- RuO<sub>4</sub> (space group I-42m): r2SCAN+D3(BJ) (remark: without LO-TO splitting) top optical phonon 966 cm-1